Computed values

formula  case  method  remark  ¹¹⁵In isotropic hyperfine constant [MHz]  axial hyperfine parameter b for indium-115 (with A∥ = a + 2b) [MHz]
bixbyite In2O3  Mg_In-Si_In, charge +1, spin 1/2, on the In site with 6 O at a mean 2.18 Å and the In site with 6 O at a mean 2.19 Å, about C1 symmetry, nucleus: In with 6 O at 2.13 to 2.34 Å, 2.13 Å from the atom with the most spin  DD-PBE0 on HSE06 geometries  a lower, rearranged state exists; the isotropic part lacks core polarization  -124  -2.75